First-principles data

Compound & Space group & Case & Method & IP [eV] \\
\hline
Al₅P₄Sb(100) surface & I-4 & 8.8 Å film & SCAN+rVV10 & 4.90 \\